According to mBEEF, an ultrathin sheet of InSb2Se (parallel-stacked bilayer, Sb on top of In) has an electronic DOS in a window of about ±0.2 eV centered on the Fermi energy of 0.392 states/eV per atom.